Calculated properties

orthorhombic BaZnOS(110) [Pca2_1], 10.2 Å thin film by r2SCAN meta-GGA => calculated smallest direct gap 2.453 eV
tetragonal CeFe2P2 [I4/mmm], yttrium replacing cerium, 1-in-5 replacement by r2SCAN meta-GGA => near-Fermi-level density of states (DOS, window half-width ≈ 0.4 eV) 0.929 states/eV per atom
rhombohedral MgIn2SnO6 [R3] by DFT (PBEsol) => bulk modulus K 156 GPa
L21 Co2MnGa by r2SCAN-L => near-Fermi-level density of states (DOS, window half-width ≈ 0.4 eV) 0.718 states/eV per atom, spin polarisation near the Fermi level 40.40 %, highest spin magnetic moment among all atomic sites 2.796 μB [measured: ordered moment 3 μB (L21, for Mn)]
monoclinic HfTiSe3Te [P2_1/m], neutral tellurium on the hafnium site, 24 atoms per supercell by r2SCAN+D3(BJ) => near-Fermi-level density of states (DOS, window half-width ≈ 0.4 eV) 0.313 states/eV per atom
rutile SnO2, chromium replacing tin, 1-in-8 replacement by r2SCAN meta-GGA => net magnetic moment of the simulation cell (spin only) 2 μB, highest spin magnetic moment among all atomic sites 1.870 μB
orthorhombic HfZr5Si3 [Amm2] by DFT (PBEsol) => polycrystalline longitudinal sound velocity 5.850 km/s, isotropic aggregate VS 3.312 km/s, θD^el 410.1 K
orthorhombic YSc2In3N6 [Pmm2] by r2SCAN meta-GGA => unit cell dimension a 3.294 Å, lattice constant b 4.687 Å, lattice parameter c 9.775 Å
hexagonal Ni2SnSb(11-20) [P-6m2], 5.9 Å thin film by HSE12s => work function Φ 4.51 eV
hexagonal EuHgPb(10-10) [P6_3mc], 8.6 Å thin film by HSE06 hybrid DFT => work function Φ 4.10 eV
orthorhombic Ta4TiC5(010) [Immm], 8.8 Å thin film by r2SCAN meta-GGA => mean NN distance 2.131 Å, distance between the top and bottom atomic planes of the slab 6.778 Å, minimum distance between any two atoms 2.039 Å
tetragonal Cr3B2 [P4/mbm] by DFT (PBEsol) => unit cell dimension a 5.523 Å, lattice parameter c 2.850 Å, mass per unit volume 6.783 g cm⁻³, mean NN distance 2.035 Å, minimum distance between any two atoms 1.813 Å [measured: Cr3B2 (phase not stated): density 6.13 g/cm³ (pycnometry)]
NbVMn2, (110) film, about 10 Å thick, with Re for the outermost Mn by DFT (PBEsol) => work function Φ 4.95 eV
rhombohedral Zr4SeS7 [R3m] by DFT-LDA (remark: doubtful: it includes the strain energy of another functional's geometry) => formation energy -1.61 eV atom⁻¹
In3PAs2 [P63mc], neutral F interstitial, 36-atom cell, from the pure elements by DFT-LDA (remark: doubtful: it includes the strain energy of another functional's geometry) => energy of formation -2.78 eV
V2MoGe6 [C222], (001) surface, 19.7 Å film by HSE06 hybrid DFT => calculated band gap 0.00 eV
orthorhombic La2Al2Ge(100) [Cmcm], 8.2 Å thin film by r2SCAN+SOC (remark: doubtful: the cells may differ in a second way, such as a distortion that only some of them made, so their differences needn't come from the stated change) => surface formation energy 1.04 J/m2
rhombohedral Mg2InSbO6 [R3] by PBEsol+D3(BJ) => mean high-frequency relative permittivity 3.959, directionally averaged long-wavelength refractive index 1.990
Mg5Y, slab cut parallel to the (101) plane, ~13 Å thick ({301} of the parent tetragonal lattice), outermost Mg replaced by Ag by MGGAC => work function Φ 3.81 eV
Ga2Te4Se [C2/m] by PET-OMAD-S+D3(BJ) (machine-learned potential) => formation energy -0.17 eV atom⁻¹
rhombohedral IrRh2Pt(11-20) [R-3m], 6.8 Å thin film by SevenNet-0 (machine-learned potential) => surface formation energy 2.19 J/m2
tetragonal MnFe9CoPt [P4mm], neutral vacancy on the iron sublattice (site 3 of 6), 24 atoms per supercell by DFT (PBEsol) => near-Fermi-level density of states (DOS, window half-width ≈ 0.4 eV) 1.139 states/eV per atom, spin polarisation near the Fermi level 0.21 %, net magnetic moment of the simulation cell (spin only) 45.59 μB, highest spin magnetic moment among all atomic sites 2.662 μB
cation-ordered rock-salt Li3NbO4, gold replacing niobium, 1-in-4 replacement by HSE12 => calculated largest energy gap near the Fermi level 4.409 eV, calculated highest occupied to lowest unoccupied eigenvalue gap 4.409 eV
hexagonal AuGa(10-10) [P6_3/mmc], 10.0 Å thin film by r2SCAN meta-GGA => mean NN distance 2.605 Å, distance between the top and bottom atomic planes of the slab 8.377 Å, minimum distance between any two atoms 2.575 Å
rhombohedral Ti4WAl2C3 [R3m], neutral vacancy on the titanium sublattice (site 4 of 4), 40 atoms per supercell by r2SCAN meta-GGA => mean outward displacement of first-shell atoms from the defect site 0.049 Å, maximum atomic displacement in the host lattice 0.060 Å
tetragonal Zn2TiO4, iron replacing zinc (4-fold site), 1-in-8 replacement by GW (G₀W₀@r2SCAN) (remark: doubtful) => calculated largest energy gap near the Fermi level 2.401 eV [measured: undoped Zn2TiO4 (cubic inverse spinel, Fd-3m): optical gap 3.56 eV (direct Tauc plot, phase assigned within multiphase powder, diffuse reflectance Tauc plot)]
cubic Mn2FeGa(110) [Fm-3m], 8.2 Å thin film by DFT (PBEsol) => work function Φ 4.68 eV
CaSnO3, (110) film, about 12 Å thick (on the ordered crystal's own axes), with Sr for the outermost Ca by r2SCAN meta-GGA (remark: doubtful: the cells may differ in a second way, such as a distortion that only some of them made, so their differences needn't come from the stated change) => electron affinity χ 2.73 eV
tetragonal Fe5Co3PtNi [P4mm] by HSEsol => near-Fermi-level density of states (DOS, window half-width ≈ 0.2 eV) 0.221 states/eV per atom, spin polarisation near the Fermi level -5.99 %, highest spin magnetic moment among all atomic sites 3.460 μB
Sc5Sb4Se [Immm], neutral Se-on-Sb antisite (site 2 of 2), 30-atom cell by HSE06 hybrid DFT => near-Fermi-level density of states (DOS, window half-width ≈ 0.4 eV) 0.272 states/eV per atom
Au2SnBi, (001) film, about 8 Å thick ({10-10} on the underlying hexagonal axes) by LDA (VWN) => near-Fermi-level density of states (DOS, window half-width ≈ 0.2 eV) 0.470 states/eV per atom
tetragonal MgPt8 [I4/mmm], silver replacing platinum (next to 1 Mg and 11 Pt), 1-in-24 replacement by DFT (PBEsol) => substitutional energy 0.48 eV